PBE gives cubic Zr4C3N [Pm-3m] a bulk modulus of 231 GPa.

MACE-MPA-0 (machine-learned potential) gives orthorhombic NiCoFe2B2 [Fmm2] a bulk modulus of 229 GPa.